DFT results

Compound, Space group, Functional, net magnetic moment μ [μB/atom]
UPd2Sn2, I4/mmm, PBEsol+SOC, 0.00